{"compound": "amorphous Al2O3 surface with an OH density of 7.2 nm⁻²", "system": "reaction Mo(C6H6)2 → Mo(C6H6)* + C6H6 at a full inhibitor layer of acetic acid (bound by AcOH + OH* → C2H3O2* + H2O; 5.4 per nm²), A = 1.11 nm² per cell", "method": "r²SCAN+rVV10", "remark": "not checked against measurements; a structure isn't fully relaxed; one patch of a glass that a learned potential made; the reference layer relaxed to a lower form; the separated products may be too high; the slab has a lower form", "ΔE_rxn (separated reactants → separated products) [eV]": 3.12}
{"compound": "surface decomposition of SiCl3F* to SiCl3* + F* on the Si termination of NiSi2(111)", "method": "r²SCAN+rVV10//rev-vdW-DF2", "remark": "not checked against measurements", "ΔE_rxn (species adsorbed separately) [eV]": -0.90}
{"compound": "amorphous HfO2 surface with an OH density of 6.7 nm⁻²", "system": "reaction O-H* + MoO2Cl2 → O-MoO2Cl* + HCl at a full inhibitor layer of aniline (bound by aniline + OH* → C6H6N* + H2O; 4.2 per nm²), less one molecule per cell,, A = 1.19 nm² per cell", "method": "optB88-vdW//r²SCAN+rVV10", "remark": "not checked against measurements; one patch of a glass that a learned potential made", "ΔE_rxn (separated reactants → separated products) [eV]": -0.40}
{"compound": "amorphous TiO2 surface with an OH density of 4.1 nm⁻²", "system": "reaction O-H* + TiCl4 → O-TiCl3* + HCl at a full inhibitor layer of butanethiol (bound by BuSH + OH* → C4H9S* + H2O; 2.7 per nm²), A = 1.46 nm² per cell", "method": "optB88-vdW//r²SCAN+rVV10", "remark": "not checked against measurements; one patch of a glass that a learned potential made", "reaction energy to the adsorbed products, relative to the separated reactants [eV]": -0.76}
{"compound": "Si(111) with one Cl on each top Si atom", "system": "etch step (*Si)SiCl3 + *Si-Cl → *Si-*Si + SiCl4(g), where the two that stay were already bonded before the step (SiCl4 leaving, with a neighbour's Cl; once the site has reacted with 2 HCl), surface area of 1.15 nm² per cell", "method": "HSE06-D3(BJ)//r²SCAN+rVV10", "remark": "r2SCAN+rVV10 missed its lab check on desorption; includes the strain of a crowded layer", "E_rxn to the isolated products [eV]": 0.20}
{"compound": "amorphous Si3N4 surface with 4.3 NH2 nm⁻² and 4.3 NH nm⁻²", "system": "reaction N-H* + MoCl5 → N-MoCl4* + HCl at a full inhibitor layer of benzoic acid (bound by PhCOOH + NH2* → C7H5O2* + NH3; 4.3 per nm²), A = 1.16 nm² per cell", "method": "r²SCAN+rVV10", "remark": "not checked against measurements; its edge-sharing tetrahedra may be unusually reactive; one patch of a glass that a learned potential made; the by-product is still bonded; the slab has a lower form", "reaction energy ΔEr from isolated reactants to the intermediate before by-product release [eV]": 1.51}
{"compound": "elementary step *WO → *W + *O on the Si-terminated tetragonal WSi2(112) surface", "method": "rev-vdW-DF2", "remark": "this method puts whole depositions too far uphill; the surface itself rearranges", "ΔE_rxn (species adsorbed separately) [eV]": 0.91}
{"compound": "the reaction CHC(C)C* → CHCC* + C* on Ru(10-15)", "method": "r²SCAN+rVV10//rev-vdW-DF2", "remark": "not checked against measurements", "ΔE_rxn (species adsorbed separately) [eV]": -1.29}